Simulation summary

r2SCAN predicts that an O atom (bonded to 2 In and 2 Zn; to 1 In and 3 Zn without the defect; 2.46 Å from the defect) at an O vacancy holding one H (charge +1; as H on metal; the missing O was bonded to 1 In and 3 Zn; nearest metals Zn at 1.9 Å, Zn at 1.9 Å, In at 2.4 Å, Zn at 2.8 Å and In at 3.0 Å) in amorphous In-Zn-O with In:Zn = 1:2 (remark: not checked against measurements; a learned potential made the glass; includes a lasting rearrangement of the glass; without the cell's charged background, about 0.2 eV higher per unit of positive charge; with the core hole its sign may differ) has an initial-state O 1s core-level shift (CLS) from the mean O binding energy in the defect-free film of 0.20 eV and an O 1s binding energy shift in the initial-state approximation, relative to the same atom without the defect of 0.23 eV. r2SCAN predicts that an O atom (bonded to 1 In and 3 Zn; 2.64 Å from the defect) at an O vacancy holding two H (charge +2; as one H on metal and a hydroxyl; the missing O was bonded to 1 In and 3 Zn; nearest metals In at 1.9 Å, Zn at 2.2 Å, Zn at 2.2 Å, Zn at 2.3 Å and In at 3.3 Å) in amorphous In-Zn-O with In:Zn = 1:3 (remark: not checked against measurements; a learned potential made the glass; without the cell's charged background, about 0.2 eV higher per unit of positive charge; with the core hole its sign may differ) has an initial-state O 1s core-level shift (CLS) from the mean O binding energy in the defect-free film of 0.09 eV and an O 1s binding energy shift in the initial-state approximation, relative to the same atom without the defect of -0.34 eV. r2SCAN gives an O atom (bonded to 2 Ga and 1 Zn; 2.74 Å from the defect) at an O vacancy (charge +2; the missing O was bonded to 1 Ga and 2 Zn; nearest metals Zn at 1.7 Å, Ga at 2.6 Å, Zn at 3.1 Å, Zn at 3.2 Å and Ga at 3.3 Å) in amorphous Ga-Zn-O with Ga:Zn = 1:2 (remark: not checked against measurements; a learned potential made the glass; without the cell's charged background, about 0.2 eV higher per unit of positive charge; with the core hole its sign may differ) an initial-state O 1s core-level shift (CLS) from the mean O binding energy in the defect-free film of 0.17 eV and an O 1s binding energy shift in the initial-state approximation, relative to the same atom without the defect of 0.21 eV. r2SCAN gives an O atom (bonded to 3 In; 3.15 Å from the defect) at an O vacancy (charge 0; the missing O was bonded to 2 In and 1 Zn; nearest metals In at 1.8 Å, Zn at 2.0 Å, In at 2.1 Å, In at 3.5 Å and Ga at 3.5 Å) in amorphous 4:2:3 indium-gallium-zinc oxide (remark: not checked against measurements; a learned potential made the glass; with the core hole its sign may differ) an initial-state O 1s core-level shift (CLS) from the mean O binding energy in the defect-free film of 0.17 eV and an O 1s binding energy shift in the initial-state approximation, relative to the same atom without the defect of 0.02 eV. r2SCAN predicts that an O atom (bonded to 1 In, 1 Ga and 2 Zn; 3.51 Å from the defect) at an O vacancy (charge +2; the missing O was bonded to 2 In and 1 Zn; nearest metals In at 2.3 Å, Zn at 2.6 Å, Zn at 2.8 Å, In at 2.9 Å and Zn at 3.2 Å) in amorphous In-Ga-Zn oxide (In:Ga:Zn = 2:1:2) (remark: not checked against measurements; a learned potential made the glass; without the cell's charged background, about 0.2 eV higher per unit of positive charge; with the core hole its sign may differ) has an initial-state O 1s core-level shift (CLS) from the mean O binding energy in the defect-free film of 0.70 eV and an O 1s binding energy shift in the initial-state approximation, relative to the same atom without the defect of 0.31 eV. r2SCAN predicts that an O atom (bonded to 2 In and 1 Zn; 3.60 Å from the defect) at an O vacancy holding one H (charge +1; as H on metal; the missing O was bonded to 2 In and 1 Ga; nearest metals In at 1.8 Å, In at 2.2 Å, Ga at 2.8 Å, In at 3.2 Å and In at 3.6 Å) in amorphous 10:1:1 indium-gallium-zinc oxide (remark: not checked against measurements; a learned potential made the glass; without the cell's charged background, about 0.2 eV higher per unit of positive charge; with the core hole its sign may differ) has an initial-state O 1s core-level shift (CLS) from the mean O binding energy in the defect-free film of -0.61 eV and an O 1s binding energy shift in the initial-state approximation, relative to the same atom without the defect of 0.05 eV. r2SCAN predicts that an O atom (bonded to 3 In; 2.75 Å from the defect) at an O vacancy holding two H (charge 0; as two H on metals; the missing O was bonded to 2 In and 1 Ga; nearest metals Ga at 1.9 Å, In at 2.0 Å, In at 2.1 Å, In at 3.4 Å and In at 3.8 Å) in amorphous In-Ga-O with In:Ga = 2:1 (remark: not checked against measurements; a learned potential made the glass; the structure isn't a minimum in HSE06; includes a lasting rearrangement of the glass; with the core hole its sign may differ) has an initial-state O 1s core-level shift (CLS) from the mean O binding energy in the defect-free film of -0.21 eV and an O 1s binding energy shift in the initial-state approximation, relative to the same atom without the defect of 0.03 eV. r2SCAN predicts that an O atom (bonded to 1 In, 1 Ga and 2 Zn; 3.06 Å from the defect) at interstitial H (charge -1; as a hydroxyl; nearest metals Ga at 2.3 Å, Zn at 2.4 Å, In at 3.0 Å, Ga at 3.1 Å and In at 3.1 Å) in amorphous 1:1:2 indium-gallium-zinc oxide (remark: not checked against measurements; a learned potential made the glass; it may ionize in a larger cell; metals trap two of the electrons, and in HSE06 such forms are almost never as stable as charge +1; without the cell's charged background, about 0.2 eV higher per unit of positive charge; with the core hole its sign may differ) has an initial-state O 1s core-level shift (CLS) from the mean O binding energy in the defect-free film of 0.03 eV and an O 1s binding energy shift in the initial-state approximation, relative to the same atom without the defect of -0.22 eV. r2SCAN predicts that an O atom (bonded to 2 In and 1 Ga; 2.89 Å from the defect) at an O vacancy (charge 0; the missing O was bonded to 3 Ga; nearest metals Ga at 1.4 Å, Ga at 1.7 Å, Ga at 2.4 Å, Ga at 3.5 Å and In at 3.6 Å) in amorphous 1:4:1 indium-gallium-zinc oxide (remark: not checked against measurements; a learned potential made the glass; with the core hole its sign may differ) has an initial-state O 1s core-level shift (CLS) from the mean O binding energy in the defect-free film of -0.15 eV and an O 1s binding energy shift in the initial-state approximation, relative to the same atom without the defect of -0.07 eV. r2SCAN gives an O atom (bonded to 1 Ga and 3 Zn; 3.02 Å from the defect) at interstitial H (charge -1; as a hydroxyl; nearest metals Zn at 2.3 Å, Zn at 2.4 Å, Ga at 2.5 Å, Ga at 2.6 Å and Zn at 2.7 Å) in amorphous In-Ga-Zn oxide (In:Ga:Zn = 2:3:1) (remark: not checked against measurements; a learned potential made the glass; metals trap two of the electrons, and in HSE06 such forms are almost never as stable as charge +1; without the cell's charged background, about 0.2 eV higher per unit of positive charge; with the core hole its sign may differ) an initial-state O 1s core-level shift (CLS) from the mean O binding energy in the defect-free film of 0.08 eV and an O 1s binding energy shift in the initial-state approximation, relative to the same atom without the defect of -0.35 eV. r2SCAN gives an O atom (bonded to 2 In and 1 Ga; to 2 In, 1 Ga and 1 Zn without the defect; 3.45 Å from the defect) at interstitial H (charge +1; as a hydroxyl; nearest metals Zn at 2.3 Å, Zn at 2.4 Å, Zn at 2.5 Å, Ga at 2.6 Å and In at 2.9 Å) in InGaZnO4 (amorphous, quench rate = 3 K/ps) (remark: not checked against measurements; a learned potential made the glass; includes a lasting rearrangement of the glass; without the cell's charged background, about 0.2 eV higher per unit of positive charge; with the core hole its sign may differ) an initial-state O 1s core-level shift (CLS) from the mean O binding energy in the defect-free film of -0.87 eV and an O 1s binding energy shift in the initial-state approximation, relative to the same atom without the defect of -0.36 eV. r2SCAN gives an O atom (bonded to 3 Ga; 1.65 Å from the defect) at interstitial H (charge +1; as a hydroxyl; nearest metals Ga at 2.3 Å, In at 2.6 Å, Ga at 2.8 Å, Ga at 2.8 Å and Ga at 2.9 Å) in amorphous 1:2:1 indium-gallium-zinc oxide (remark: not checked against measurements; a learned potential made the glass; without the cell's charged background, about 0.2 eV higher per unit of positive charge; with the core hole its sign may differ) an initial-state O 1s core-level shift (CLS) from the mean O binding energy in the defect-free film of 0.36 eV and an O 1s binding energy shift in the initial-state approximation, relative to the same atom without the defect of 0.45 eV. r2SCAN predicts that an O atom (bonded to 3 In; 2.96 Å from the defect) at interstitial H (charge -1; as H on metal; nearest metals In at 1.8 Å, In at 2.0 Å, Ga at 3.2 Å, Zn at 3.3 Å and Ga at 3.5 Å) in amorphous In-Ga-Zn oxide (In:Ga:Zn = 3:1:1) (remark: not checked against measurements; a learned potential made the glass; usually not the lowest form at this charge; without the cell's charged background, about 0.2 eV higher per unit of positive charge; with the core hole its sign may differ) has an initial-state O 1s core-level shift (CLS) from the mean O binding energy in the defect-free film of -0.19 eV and an O 1s binding energy shift in the initial-state approximation, relative to the same atom without the defect of -0.04 eV. r2SCAN predicts that an O atom (bonded to 2 In and 2 Ga; 3.97 Å from the defect) at an O vacancy (charge +2; the missing O was bonded to 3 In and 1 Ga; nearest metals In at 1.9 Å, In at 2.2 Å, Ga at 2.4 Å, In at 2.6 Å and In at 3.3 Å) in amorphous In-Ga-O with In:Ga = 3:1 (remark: not checked against measurements; a learned potential made the glass; without the cell's charged background, about 0.2 eV higher per unit of positive charge; with the core hole its sign may differ) has an initial-state O 1s core-level shift (CLS) from the mean O binding energy in the defect-free film of 0.86 eV and an O 1s binding energy shift in the initial-state approximation, relative to the same atom without the defect of 0.66 eV. r2SCAN gives an O atom (bonded to 2 Ga and 1 Zn; 3.42 Å from the defect) at interstitial H (charge +1; as a hydroxyl; nearest metals Zn at 2.3 Å, Zn at 2.4 Å, Zn at 2.8 Å, Zn at 2.9 Å and In at 2.9 Å) in amorphous 1:3:6 indium-gallium-zinc oxide (remark: not checked against measurements; a learned potential made the glass; without the cell's charged background, about 0.2 eV higher per unit of positive charge; with the core hole its sign may differ) an initial-state O 1s core-level shift (CLS) from the mean O binding energy in the defect-free film of 0.36 eV and an O 1s binding energy shift in the initial-state approximation, relative to the same atom without the defect of 0.13 eV. r2SCAN predicts that an O atom (bonded to 2 Ga and 1 Zn; 2.82 Å from the defect) at interstitial H (charge +1; as a hydroxyl; nearest metals Ga at 2.3 Å, Zn at 2.4 Å, Zn at 2.4 Å, Ga at 2.7 Å and Zn at 2.7 Å) in amorphous 1:3:2 indium-gallium-zinc oxide (remark: not checked against measurements; a learned potential made the glass; without the cell's charged background, about 0.2 eV higher per unit of positive charge; with the core hole its sign may differ) has an initial-state O 1s core-level shift (CLS) from the mean O binding energy in the defect-free film of 0.10 eV and an O 1s binding energy shift in the initial-state approximation, relative to the same atom without the defect of 0.20 eV.